compound	symmetry	system	method	remark	CBM effective mass [m0]
Pb3HgSeTe3	No. 38	-	PBE	-	0.21
HfSnS3O	No. 8	-	PBE	-	0.40
ordered Ba0.5Sr0.5Hf0.5Ti0.5O3	No. 47	-	PBE	-	0.68
Li3Ag2F5	No. 71	-	PBE	-	0.58
Ga2AlP2As	No. 156	-	PW91	-	0.38
TiSiO4	P2	-	LDA	doubtful	6.00
ordered BiSI0.25Cl0.75	No. 6	-	GLLB-SC	-	0.51
Mg2Zn2Cd2SSe5	P3m1	-	PBEsol	-	0.12
ordered Cd0.5Zn0.5ClBr	No. 8	-	PBE+rVV10L	-	0.30
BaSrTi2O6	I4mm	-	r2SCAN	-	0.67
W2MoTe4Se2	-	sheet	WC	-	0.42
ordered ZrS0.5Se1.5	No. 8	freestanding sheet, 3-layer-thick film	revTPSS	doubtful	0.42
Al3P2As	P3m1	-	r2SCAN+D3(BJ)	-	0.32
ordered ZnS0.2Se0.4Te0.4	No. 160	-	AM05	-	0.11
ordered W0.25Mo0.75Te2	No. 25	-	r2SCAN	doubtful	0.49
ordered AlAs0.75P0.25	No. 215	-	LAK	-	0.33
Sc3GaAl4N8	R-3m	-	PBE	-	0.40
La3YAl4O12	No. 229	-	PBE	-	0.55
ordered Mg0.25Zn0.75SiO3	No. 5	-	PBEsol	-	0.42
Mg3ZnS3Se	Pmm2	-	r2SCAN	-	0.25
ordered GeS0.5Te0.375Se0.125	No. 8	-	LDA	doubtful	0.21
YSc2Al2GaN6	No. 5	-	PBE	-	0.42
sulvanite Cu3NbSe4	P-43m	-	PBE	-	1.10
ordered Sn0.5Si0.5O2	No. 3	-	PBEsol	-	0.54